Calculations on the (110) surface plane of cubic MgZrRuRh [F-43m, #216] (8.9 Å film) with PBEsol yield a γ_surf of 2.06 J m-2.